Computed values

With DFT (PBEsol), we obtain for TiTa2AlCo8 (space group P3m1) a net magnetization of 0.27 Bohr magnetons per atom. With SevenNet-l3i5 (machine-learned potential), we obtain for CdZnTe2 (space group P3m1) (+0.8% uniaxial strain along [1-100]) an atomic volume of 33.1 Å3/atom. With HSE06 hybrid DFT, we obtain for Sc2In3GaN6 (space group Cm) ((001)-plane biaxial strain: +2.4%) a calculated electronic band gap of 1.97 eV. With PBE+D3(BJ), we obtain for alpha-cristobalite GeO2 (space group P41212) ((110)-plane biaxial strain: -0.8%) a strain energy per atom of 0.342 meV per atom and a mean in-plane stress σ∥ (positive = tensile) of -0.382 GPa. With optB88-vdW, we obtain for FePS3 (space group C2/m) (+2.4% biaxial strain in the (001) plane, other dimensions held) (remark: not the ground state) a net magnetization of 0.00 Bohr magnetons per atom. Calculations on RuCuAl (space group F-43m) with RPBE yield an atomic volume of 15.5 Å3/atom. With PET-OMAD-S (machine-learned potential), we obtain for ordered Mg0.75Zn0.25S0.5Se0.5 (space group I4/mmm) a ΔHf of -1.13 eV atom⁻¹. With DFT-LDA, we obtain for chalcopyrite MgSiN2 an atomic volume of 10.4 Å3/atom.